Calculated properties

When a Ga atom (bonded to 4 O; 3.52 Å from the defect) at an O vacancy holding one H (charge +1; as H on metal; the missing O was bonded to 3 Ga; nearest metals Ga at 1.8 Å, Ga at 2.0 Å, Ga at 2.9 Å, Ga at 3.0 Å and Ga at 3.4 Å) in amorphous Ga₂O₃ (a-Ga₂O₃) is calculated with DFT (r2SCAN) (remark: such values missed their lab check; a learned potential made the glass), the quadrupole coupling C_Q of ⁷¹Ga is -12.8 MHz and the field-gradient asymmetry η is 0.79.